[DFT-PBEsol] Heusler TiRu2Al [Fm-3m]: cell volume per atom = 13.7 Å^3/atom
[DFT-PBE] Ti2MoCu3 [P3m1], at 15 GPa: density of electronic states g(E) within roughly 0.2 eV on either side of the Fermi level = 0.886 states/eV per atom
[DFT (LDA)] ilmenite-type cadmium metastannate: energy difference ΔE with respect to the Cm phase = -122.1 meV atom⁻¹
[GW (G0W0@PBE)] ordered GaSe0.5S0.5 [R3m], +3.38% shear strain between [1-100] and [0001]: calculated min. direct gap = 2.109 eV
[DFT-r2SCAN] Pb2Si4CGe5 [P3m1]: cell volume per atom = 22.0 Å^3/atom
[DFT-PBEsol] ZrTi2N3 [P-3m1], P3m1 order with 33% unlike pairs: cell length a = 3.061 angstrom, lattice constant c = 7.486 angstrom, density = 6.258 g/cm^3, average nearest-neighbor distance = 2.145 angstrom
[DFT (LDA)] PbSnSbH [Amm2] (remark: without LO-TO splitting): highest phonon wavenumber at q = 0 (without LO–TO splitting) = 443 cm⁻¹
[PET-OMAD-S (machine-learned potential)] WCoSi [Amm2], +0.8% uniaxial strain along [010]: cell volume per atom = 12.1 Å^3/atom
[DFT-PBEsol] CsBa2AsBr2 [P-6m2], +1.5% biaxial strain in the (0001) plane, other dimensions held: calculated energy band gap = 1.05 eV
[DFT-r2SCAN] Sr2HfTiO6 [Pmm2], -1.5% biaxial strain in the (001) plane: cell volume per atom = 12.8 Å^3/atom
[rev-vdW-DF2] Sc2Ge2Te5 [P-3m1], +1.6% biaxial strain in the (10-10) plane: strain energy = 2.963 meV atom⁻¹, ⟨σ_∥⟩ (tension positive) = 1.030 GPa
[DFT-PBEsol] VW [Cmmm]: density of electronic states g(E) within roughly 0.2 eV on either side of the Fermi level = 0.915 states/eV per atom, mean Fermi velocity ⟨v_F⟩ = 4.860 10⁵ m/s